First-principles data

CsBi5Fe6O17 [#5] by r2SCAN+rVV10 => energy gain of noncollinear order over the lowest collinear state 10.8 meV per magnetic atom, frozen-geometry noncollinear (NCL) energy gain 7.9 meV per magnetic atom, energy gain of noncoplanar order over the lowest coplanar or collinear state 1.3 meV per magnetic atom, stabilization energy of the most stable spin configuration found, collinear or not, relative to the trial's own configuration 10.8 meV per magnetic atom, angle between the nearest non-collinear spins 125 °, net magnetic moment per magnetic atom with unconstrained spin directions 0.00 μB
ScIn3Se6 [Pm] by r2SCAN+rVV10 => ΔHf -0.98 eV per atom
usovite-type Ba2CaCoFe2F14 by r2SCAN+U => stabilization energy of the most stable spin configuration found, collinear or not, relative to the trial's own configuration 0.0 meV per magnetic atom, frozen-geometry noncollinear (NCL) energy gain 0.0 meV per magnetic atom, energy gain of noncollinear order over the lowest collinear state 0.0 meV per magnetic atom, energy gain of noncoplanar order over the lowest coplanar or collinear state 0.0 meV per magnetic atom, EFM − E_min (minimum over collinear and non-collinear orders) 17 meV per magnetic atom, magnetisation with non-collinear order allowed 0.30 T
CoMnCr2Te6 [#162] by r2SCAN with spin-orbit coupling in second variation => r2SCAN m_orb at the site with the largest local moment 0.029 μB
Mn7C [#65] by DFT (r2SCAN) => ΔHf -0.03 eV per atom
SnIrS4 [#11] by r2SCAN+rVV10 => magnetic moment per atom 0.00 μ_B/atom
Be3P2 [I41/amd] by DFT (r2SCAN) => atomic volume 13.2 Å³ per atom
K2Cu4NiCoS5 [#119] by DFT (r2SCAN) => maximum atomic magnetic moment μ_max 2.07 μB, volume magnetization μ0M 0.00 T, modulus of the electron spin polarization P(EF) 0.00 %, energy gain of the FM state over the most stable alternative spin configuration -11 meV per magnetic atom
Sc2Ir2B [#63] by DFT (r2SCAN) => theoretical density 11.11 g/cc, ΔE vs. competing phases 236 meV per atom, cohesive energy of the solid 6.49 eV per atom, total density of states (TDOS) at EF 0.38 per eV per atom
MoAl12(211) surface [#204] by DFT (r2SCAN) => vacuum work function 4.25 eV
Sr2Y2Al3TaO12 [#1] by hybrid DFT (HSE06) => calculated direct gap Eg^dir 5.44 eV, bandgap calculated with spin–orbit coupling (SOC) 5.36 eV
OsSb2O7 [#14] by r2SCAN+rVV10 => atomic volume 11.2 Å³ per atom
YBi2SbTe6 [R-3m] by r2SCAN+rVV10 => theoretical density 6.73 g/cc, ΔE vs. competing phases 19 meV per atom, cohesive energy of the solid 3.30 eV per atom
Ca4Y2Mn3Al9 [P-3m1] by r2SCAN, by a search for non-collinear orders => net magnetic moment (non-collinear calculation) 0.00 μB per formula unit
Cu3MoO6 [P-1] by DFT (r2SCAN) => maximum atomic magnetic moment μ_max 0.67 μB, volume magnetization μ0M 0.00 T, energy gain of the FM state over the most stable alternative spin configuration -38 meV per magnetic atom
Ta2MoFe6 [#194] by DFT (r2SCAN) => theoretical density 10.98 g/cc, ΔE vs. competing phases 50 meV per atom, cohesive energy of the solid 5.53 eV per atom, total density of states (TDOS) at EF 0.68 per eV per atom
KV(HPO3)2 [#36] by r2SCAN+U => ΔHf -2.10 eV per atom
W5Si3 [I4/mcm] by DFT (r2SCAN) => magnetic moment per atom 0.00 μ_B/atom
MnPoO3 [#62] by r2SCAN+U => spontaneous weak-ferromagnetic magnetisation μ_0M 25.2 mT
Cs2CuInCl6 [#225] by HSEsol => calculated direct gap Eg^dir 1.37 eV, bandgap calculated with spin–orbit coupling (SOC) 1.36 eV, theoretical density 4.21 g/cc, ΔE vs. competing phases 31 meV per atom
Zn2Nb2Se5 [P-3m1] by r2SCAN+rVV10 => atomic volume 19.8 Å³ per atom
alpha-Ga2O3 [R-3c] by r2SCANh => magnetic moment per atom 0.00 μ_B/atom
Ba2GeTe2Se2 [P21/m], gap: G0W0, wavelength: 480, thickness: 500 by G0W0 from r2SCAN => calculated G0W0 band gap used for the scissor correction of the spectrum 2.06 eV
FeNi2Ge2As [#62] by DFT (r2SCAN) => atomic volume 13.7 Å³ per atom
Fe3AsO6 [#148] by r2SCAN+U => theoretical density 3.94 g/cc
Cu3GaO3 [#1] by DFT (r2SCAN) => theoretical density 6.69 g/cc, ΔE vs. competing phases 33 meV per atom, cohesive energy of the solid 4.34 eV per atom, total density of states (TDOS) at EF 0.07 per eV per atom
Sc4MgSi2 [#72] by DFT (r2SCAN) => theoretical density 2.98 g/cc, ΔE vs. competing phases 28 meV per atom, cohesive energy of the solid 4.48 eV per atom, total density of states (TDOS) at EF 0.63 per eV per atom
Au2TiSi [Pmmm] by DFT (r2SCAN) => ΔHf -0.33 eV per atom
GaSiBO5 [#14] by r2SCAN+rVV10 => magnetic moment per atom 0.00 μ_B/atom
CaNiN2 [#1] by the learned potential PET-OMATPES, at its own relaxed structure and not DFT's => MLIP-relaxed volume 17.29 Å³ per atom, MLFF-predicted E_form after MLFF relaxation -0.351 eV per atom, ML-potential decomposition energy (negative if stable, all structures relaxed with the same potential) 203 meV per atom
KBa5Hf4RuTcO18 [#10] by DFT (r2SCAN) => maximum atomic magnetic moment μ_max 1.62 μB, volume magnetization μ0M 0.00 T, energy gain of the FM state over the most stable alternative spin configuration -62 meV per magnetic atom
Ti4MnGa3 [#123], double counting: fixed, bands: r2scan, kelvin: 600 by r2SCAN+DMFT at 600 K with a fixed double counting => magnetic-ion contribution to the states at the poorer edge of the DMFT gap (0 if there is no gap or a wide band sets it) 0.00 %